crystal  system  theory  remark  result
otherwise H-covered Si(001)-2×1, with its top layer of Ge  reaction GeH2C4H9* → GeH3* + CH2C(CH3)2(g) (β-hydride elimination; the group's β H atom goes to the Ge atom that bore the alkyl) at the two atoms of one dimer (Ge-GeH2C4H9 and Ge-H), 2.36 nm² cell  r2SCAN+rVV10  -  change in outward electric dipole moment per cell on forming the activated complex from the unreacted surface 0.49 e Å; Hirshfeld charge on the reacting Ge atom in the transition state 0.29 e; Hirshfeld charge on the reacting H atom in the transition state -0.02 e; outward dipole moment change Δμ per cell after the reaction step, relative to the surface before it, excluding any gas-phase product -0.20 e Å
amorphous SiO2 with 4.1 OH per nm²  etch step (*O)3SiF + PF5(g) → (*O)2SiF2 + *OPF4 (PF5 breaking the Si-O back bond), at the Si that starts bonded to F at 1.58, O at 1.60, O at 1.61 and O at 1.63 Å, whose 1.60 Å bond breaks, 1.45 nm² cell  r2SCAN+rVV10  one patch of a glass that a learned potential made; one site of one small amorphous model; the reference surface relaxed to a lower form; the surface is metastable, as it has a lower form  outward supercell dipole with surface-bound products minus that of the starting surface 0.23 e Å
fluorinated tetragonal (rutile) GeO2(110) with surface densities of 5.6 nm⁻² terminal F and 5.6 nm⁻² bridging F  etch step *GeF + HCl(g) → *GeF-Cl + H (on 1 O) (HCl splitting its H-Cl bond), 1.07 nm² cell  r2SCAN+rVV10  other bonds change too; sensitive to the slab's thickness  change Δp in the outward component of the cell's electric dipole moment from the starting surface to the activated complex 0.35 e Å
otherwise clean AlN(11-20)  reaction N2H4(g) + H* → N2H3* + H2(g) (exchange with a surface group; the molecule's H atom bonds to the surface group's H atom, and the rest of the molecule stays on the surface) at a surface Al atom, 1.07 nm² cell  r2SCAN+rVV10  -  outward dipole moment change Δμ per cell after the reaction step, relative to the surface before it, excluding any gas-phase product 0.34 e Å
β-Si3N4(0001) with 6.0 × 10¹⁴ OH/cm² and 6.0 × 10¹⁴ NH/cm²  etch step (*N)2Si(OH)2 + H2O(g) + H2O(g) → (*N)Si(OH)3 + *NH + H2O(g) (H2O breaking the Si-N back bond, with a second H2O as the proton's relay; once the site has reacted with 1 H2O; the site also has a dative bond to *NH2), 1.50 nm² cell  r2SCAN+rVV10  includes the relief of any strain from the step before; the surface is metastable, as it has a lower form  outward surface dipole change per cell from before to after the step, with any gas-phase product removed 0.03 e Å
clean rutile-type SnO2(110)  etch step *OH + *OH → *O + H2O(g) (H2O forming from OH and a neighbouring OH; once the site has reacted with 2 HCl), 1.29 nm² cell  r2SCAN+rVV10  sensitive to the slab's thickness  change Δp in the outward component of the cell's electric dipole moment from the starting surface to the activated complex -0.16 e Å; position of the slab's highest occupied electronic level after the step and loss of any gaseous product (vacuum level set to zero) -8.01 eV; slab LUMO energy vs. vacuum after reaction, with any gas-phase product removed -6.84 eV; outward surface dipole change per cell from before to after the step, with any gas-phase product removed -0.29 e Å
clean AlN(11-20) surface  neutral Zn atom on Al's site, 1.07 nm² cell  r2SCAN+rVV10  -  change in the cell's outward dipole (with Zn in the top atomic layer, from the slab with Zn in the fifth atomic layer) 0.02 e Å; change in the cell's outward dipole (with Zn in the second atomic layer, from the slab with Zn in the fifth atomic layer) 0.13 e Å; change in the cell's outward dipole (with Zn in the third atomic layer, from the slab with Zn in the fifth atomic layer) 0.02 e Å; change in the cell's outward dipole (with Zn in the fourth atomic layer, from the slab with Zn in the fifth atomic layer) 0.18 e Å
monolayer MoS2, with one top S in 16 missing  etch step CF3I(g) → I and CF3, at the surface (CF3I breaking its C-I bond), 1.40 nm² cell  r2SCAN+rVV10  -  outward supercell dipole with surface-bound products minus that of the starting surface -0.25 e Å
H-Ge(100) surface (2×1, 1 H on each dimer atom)  etch step (*Ge)Ge(OH)3 + H2O(g) → *GeH + Ge(OH)4(g) (H2O breaking the last Ge-Ge back bond; once the site has reacted with 2 H2O), 1.28 nm² cell  r2SCAN+rVV10  -  change Δp in the outward component of the cell's electric dipole moment from the starting surface to the activated complex -0.19 e Å; Hirshfeld charge on the reacting O atom at the transition state -0.14 e; Hirshfeld charge on the reacting H atom at the transition state 0.12 e
Cl-Si(100) surface (2×1, 1 Cl on each dimer atom)  etch step (*Si)2(*SiCl)SiCl + Cl2(g) → (*Si)2SiCl2 + *SiCl2 (Cl2 breaking the Si-Si dimer bond; biaxially strained by +2%), 1.23 nm² cell  r2SCAN+rVV10  a state is metallic, and so sensitive to the k-mesh; its electronic state is in doubt  change Δp in the outward component of the cell's electric dipole moment from the starting surface to the activated complex -0.27 e Å
(11-20)-oriented 4H-SiC with its surface capped by H atoms  reaction SiH4(g) + H* → SiH3* + H2(g) (exchange with a surface group; the molecule's Si atom gives one of its own H atoms to the leaving group, and takes the surface's) at a surface Si atom, 1.07 nm² cell  r2SCAN+rVV10  -  outward dipole moment change Δμ per cell after the reaction step, relative to the surface before it, excluding any gas-phase product -0.08 e Å
hydroxylated α-Al2O3(0001), with 15.3 bridging OH per nm²  reaction O-H* + SiH3Cl → O-SiH3* + HCl (first ligand exchange), 1.37 nm² cell  r2SCAN+rVV10  -  outward dipole moment change Δμ per cell after the reaction step, relative to the surface before it, excluding any gas-phase product -0.18 e Å
bare bixbyite In2O3(111)  etch step *OH + *OH → *O + H2O(g) (H2O forming from OH and a neighbouring OH; once the site has reacted with 2 HBr), 1.78 nm² cell  r2SCAN+rVV10  -  change Δp in the outward component of the cell's electric dipole moment from the starting surface to the activated complex -0.14 e Å; position of the slab's highest occupied electronic level after the step and loss of any gaseous product (vacuum level set to zero) -6.87 eV; slab LUMO energy vs. vacuum after reaction, with any gas-phase product removed -5.48 eV; outward surface dipole change per cell from before to after the step, with any gas-phase product removed -0.42 e Å
hydroxylated wurtzite ZnO(10-10), with 3.0 terminal OH, 3.0 bridging OH and 3.0 H2O per nm²  etch step *Zn + *OH + HI(g) → *Zn-I + H2O(g) (HI turning OH into H2O), 1.34 nm² cell  r2SCAN+rVV10  -  outward surface dipole change per cell from before to after the step, with any gas-phase product removed -0.26 e Å
OH-terminated amorphous InGaZnO4 (6.9 OH nm⁻²)  reaction O-H* + SnMe(NMe2)3 → O-SnMe(NMe2)2* + HNMe2 (first ligand exchange), 1.16 nm² cell  r2SCAN+rVV10  one patch of a glass that a learned potential made  outward dipole moment change Δμ per cell after the reaction step, relative to the surface before it, excluding any gas-phase product 0.22 e Å
anatase TiO2(101) with a fluorinated surface of 5.2 terminal and 5.2 bridging F per nm²  etch step *TiF + *O + HF(g) + HF(g) → *TiF-F + *O-H + HF(g), where F is shared with Ti (HF splitting its H-F bond over TiF and O, with a second HF as the proton's relay), at a site with one Ti that starts bonded to O at 1.86, O at 1.93, O at 1.93, O at 1.96, O at 2.00 and F at 1.98 Å, 1.16 nm² cell  r2SCAN+rVV10  -  outward surface dipole change per cell from before to after the step, with any gas-phase product removed 0.07 e Å
bare GaP(110)  etch step *Ga + *PH2 + HF(g) → *Ga-F + PH3(g) (HF turning PH2 into PH3; once the site has reacted with 2 HF), 1.25 nm² cell  r2SCAN+rVV10  -  outward surface dipole change per cell from before to after the step, with any gas-phase product removed -0.32 e Å
H-covered AlN(0001)-2×2 with N adatoms  neutral Sb atom on N's site, 1.00 nm² cell  r2SCAN+rVV10  includes a rearrangement of the surface  change in the cell's outward dipole (with Sb in an adatom's place, from the slab with Sb in the sixth atomic layer) -0.35 e Å; change in the cell's outward dipole (with Sb in the second atomic layer, from the slab with Sb in the sixth atomic layer) -0.55 e Å; change in the cell's outward dipole (with Sb in the fourth atomic layer, from the slab with Sb in the sixth atomic layer) -0.02 e Å
H-terminated Si(001)-(2×1)  neutral Al atom on Si's site, 2.36 nm² cell  r2SCAN+rVV10  -  change in the cell's outward dipole (with Al in the top atomic layer, from the slab with Al in the ninth atomic layer) -0.39 e Å; change in the cell's outward dipole (with Al in the third atomic layer (between the dimer rows), from the slab with Al in the ninth atomic layer) -0.31 e Å; change in the cell's outward dipole (with Al in the third atomic layer (under a dimer row), from the slab with Al in the ninth atomic layer) -0.35 e Å; change in the cell's outward dipole (with Al in the fourth atomic layer (under a dimer row), from the slab with Al in the ninth atomic layer) -0.27 e Å; change in the cell's outward dipole (with Al in the sixth atomic layer, from the slab with Al in the ninth atomic layer) -0.15 e Å; change in the cell's outward dipole (with Al in the top atomic layer, without that site's H, from the slab with Al in the ninth atomic layer) 0.05 e Å